DFT results

DFT-HSE06 gives Zn2GeSiAs4 [I-4] a calculated least direct gap of 1.52 eV and a calculated band gap with spin-orbit coupling of 1.33 eV. DFT-r2SCAN predicts that Mn2NdGe2 [I4/mmm] has a density of 6.98 g/cm³, an energy above competing phases of -121 meV/atom and a states at Fermi level of 0.45 per eV per atom. DFT-r2SCAN gives τ-boride Co21Hf2B6 an elongation of the equilibrium shape of 1, a flatness of the equilibrium shape of 1, a mean surface energy of the equilibrium shape of 2.63 J/m², a formation energy of a 5 nm particle of -0.012 eV per atom and a sphericity of the equilibrium shape of 0.97. r²SCAN+rVV10 gives La5Si2Bi2 [Cmce] a largest atomic moment of 0.46 μB, a magnetisation of 0.09 T and a size of the spin polarisation at Fermi level of 8 %. r²SCAN+rVV10 predicts that B3 magnesium sulfide has a formation energy of -1.65 eV/atom. As measured, MgS (Fm-3m) has a formation enthalpy of -346 kJ/mol (298.15 K). r²SCAN+rVV10 gives the (010) surface of Cd2BeTe3 [Cmc21] a surface energy of 0.38 J/m2. r²SCAN+U gives LaY15Mo16O48 [Cm] a largest atomic moment of 1.67 μB, a magnetisation of 0.00 T and a lead of parallel spins over the best other order of -60 meV per magnetic atom. DFT-r2SCAN gives TiZrAs [I4/mmm] a magnetic moment of 0.00 μB/atom. DFT-r2SCAN gives TiRuSi [Ima2] a formation energy of -0.92 eV/atom. DFT-r2SCAN predicts that a Ba4NaB10O18ClF2(10-2) slab [P21/c] has an ionization potential of 5.65 eV. DFT-r2SCAN gives the (131) surface of KCu2S3 [Cmcm] a surface energy of 0.27 J/m2. RPBE gives Pd5KAs3 [Cmcm] (remark: −0.70 eV on another face) an adsorption energy of H less that of O by RPBE of -1.47 eV.